First-principles data

We ran r2SCAN on Co2RhNi2Al5 (Amm2) (-1% equibiaxial strain in (010)) and found that its volume is 11.7 Å³/atom.